## substitutional N on the O site near the interface of SiO2 on the polar faces of GaN, 2.6 Å into the amorphous SiO2 from interface 2, the N face, (000-1), of GaN against SiO2, at a site bonded to 2 Si
HSE06 results
remark: one site in one model; includes a wider rearrangement of the stack; not converged with the cell's size; this method missed its lab check
Et − Ev (+3/+2), GaN: 0.39 eV
(+3/+2) charge transition level below the CBM of GaN: 2.82 eV
Fermi level above the amorphous SiO2 VBM at which charge states +3 and +2 have equal formation energy: 1.43 eV
E_CBM(a-SiO2) − ε(+3/+2): 6.04 eV
Et − Ev (+2/+1), GaN: 0.72 eV
(+2/+1) charge transition level below the CBM of GaN: 2.49 eV